Simulation summary

With PBEsol on HSE06 geometries, we obtain for the complex formed by Mg at a substitutional site and O at a substitutional site in diamond (carbon) (charge +2, spin 1, about C3v symmetry, nucleus: C with 4 C at 1.49 to 1.55 Å, 1.49 Å from the atom with the most spin, mean of 6 alike) an isotropic HFCC for ¹³C of -4.63 MHz, a ¹³C anisotropic hyperfine parameter b (A∥ = a + 2b) of 1.49 MHz and a ∫(ρ↑ − ρ↓) dV over the atom's Voronoi cell of 0.019 electrons.
With DD-PBE0 on HSE06 geometries, we obtain for B on Si's site next to C on Si's site in 3C-SiC (F-43m) (3C polytype, charge 0, spin 1/2, about Cs symmetry, nucleus: C with 1 C at 1.68 Å and 3 Si at 1.92 to 1.93 Å, 2.55 Å from the atom with the most spin) an isotropic HFCC for ¹³C of 43.0 MHz, a ¹³C anisotropic hyperfine parameter b (A∥ = a + 2b) of 5.53 MHz and a ∫(ρ↑ − ρ↓) dV over the atom's Voronoi cell of 0.052 electrons.